{"compound": "K2Zn3O4", "space_group": "C2/c", "method": "r2SCAN, of the electrons alone, at long wavelengths", "refractive index (RI)": 1.874, "double refraction": 0.044}
{"compound": "ZrPO3N", "space_group": "Ima2", "method": "HSE", "calculated band gap [eV]": 4.94}
{"compound": "BaBeSi3O8", "space_group": "P3", "method": "r²SCAN", "E_form [eV atom⁻¹]": -3.10}
{"compound": "Mo3O6(BO3)2", "space_group": "P31m", "method": "r²SCAN", "E_form [eV atom⁻¹]": -2.15}
{"compound": "WOBr3", "space_group": "Immm", "method": "HSE", "calculated band gap [eV]": 1.29}
{"compound": "Li2PdSi2", "space_group": "I4_1/amd", "method": "isotropic Eliashberg theory in r2SCAN", "superconducting Tc within the isotropic approximation to Eliashberg theory [K]": 0.9}
{"compound": "Rb7Au3W2O8", "space_group": "P-42m", "method": "HSE", "calculated band gap [eV]": 0.17}
{"compound": "In2SbTe", "space_group": "R-3m", "method": "r²SCAN", "magnetic moment per atom [μ_B/atom]": 0.00}
{"compound": "NiSc6Cl10", "space_group": "P-1", "method": "r2SCAN+rVV10", "E_form [eV atom⁻¹]": -2.12}
{"compound": "Pd2CuH2", "space_group": "I4/mmm", "method": "r²SCAN", "average volume per atom [Å^3/atom]": 9.3}
{"compound": "Sr2Cu2Ga", "space_group": "P-3m1", "method": "r²SCAN", "magnetic moment per atom [μ_B/atom]": 0.00}
{"compound": "CsTaB2O6", "space_group": "Pmn2_1", "method": "r2SCAN+rVV10", "volumetric mass density [g/cc]": 4.98, "energy relative to the most stable decomposition products [meV/atom]": -9, "energy of cohesion [eV atom⁻¹]": 6.70}
{"compound": "RbSi2P3", "space_group": "P-4m2", "method": "GGA-PBEsol", "E_form [eV atom⁻¹]": -0.21}
{"compound": "GaGeSbO6", "space_group": "P312", "method": "HSE", "calculated minimum vertical gap between the valence and conduction bands [eV]": 3.50, "volumetric mass density [g/cc]": 6.51}
{"compound": "Li2MgSnTe4", "space_group": "I-4", "method": "r2SCAN+rVV10", "volumetric mass density [g/cc]": 4.26, "energy relative to the most stable decomposition products [meV/atom]": 14, "energy of cohesion [eV atom⁻¹]": 3.07}
{"compound": "Zn14As2S17", "space_group": "Cm", "method": "r²SCAN", "average volume per atom [Å^3/atom]": 20.6}